Simulation summary

- RuIr₃Co, (001) thin film, about 10 Å thick (on the ordered crystal's own axes), with Cu for the outermost Ir: r2SCAN meta-GGA calculated energy band gap 0.00 eV
- Bi₃SbS₂Te₄ (Pm, No. 6), free-standing 2D crystal, 2 layers: TASK calculated energy band gap 0.81 eV